Benchmark for RbMo3Te3 (P63/m)

Lattice constant c: calculated: PBEsol 4.57 Å | lab: 4.6 Å; 4.599 Å
Lattice constant a: calculated: PBEsol 9.825 Å | lab: 9.76 Å; 9.812 Å